Computed values

With r²SCAN, we obtain for diiridium trioxide (P1̄) an atomic volume of 11.1 Å³ per atom.

Calculations on BiAuO(SO4) (P-1) with r²SCAN+rVV10 yield an atomic volume of 15.8 Å³ per atom.

Calculations on NaBaTaReO₆ (F4̄3m) with r²SCAN yield a largest atomic magnetic moment of 1.25 Bohr magnetons, a spontaneous magnetization of 0.00 T, a Fermi-level spin polarization magnitude of 0.00 % and a FM stabilisation energy against the most favourable competing order of -198.4 meV per magnetic atom.

Calculations on TaN2 (Immm) with r²SCAN yield an atomic volume of 12.3 Å³ per atom.

With r²SCAN+rVV10, we obtain for SnN₂O₆ (P2₁) an atomic volume of 12.3 Å³ per atom.

Calculations on TiVMn₃Sn (P3m1) with r²SCAN yield a D_calc of 6.91 g/cm3, a cohesive energy of 3.91 eV atom⁻¹ and a DOS at the Fermi level of 0.644 per eV per atom.

Calculations on Tc₃Sn (Pmmn) (NM calculation) with r²SCAN yield an atomic volume of 15.6 Å³ per atom.

Calculations on Ra₂RhO₅ (Pnma) with r²SCAN yield an atomic volume of 15.9 Å³ per atom.